* Ti2W5 in Fmmm, +2% uniaxial strain along [100], other dimensions held: r²SCAN D(E) averaged from about 0.2 eV below to about 0.2 eV above E_F 0.805 states/eV per atom
* hcp Rh in P6₃/mmc, No. 194, P = 4.5 GPa: AM05 D(E) averaged from about 0.2 eV below to about 0.2 eV above E_F 1.552 states/eV per atom, mean Fermi velocity ⟨v_F⟩ 4.031 10⁵ m/s
* orthorhombic ThGa in Cmcm, No. 63, cell parameters taken from ThAl: r²SCAN+SOC D(E) averaged from about 0.2 eV below to about 0.2 eV above E_F 0.900 states/eV per atom, mean Fermi velocity ⟨v_F⟩ 3.546 10⁵ m/s
* hexagonal SrGa₂ in P6/mmm, No. 191: SCAN D(E) averaged from about 0.2 eV below to about 0.2 eV above E_F 0.404 states/eV per atom, mean Fermi velocity ⟨v_F⟩ 6.039 10⁵ m/s